1. Mg₂Si₃O₈ (space group C2/m): r2SCAN+rVV10 ΔE_f -3.0 eV atom⁻¹
2. BiReO₄ (space group Cmcm): r²SCAN ΔE_f -1.6 eV atom⁻¹
3. Hf₃Ni₄Sb₄ (space group I-42m): r²SCAN ΔE_f -0.7 eV atom⁻¹
4. NaMgScWO₆ (space group P2₁): r²SCAN ΔE_f -2.9 eV atom⁻¹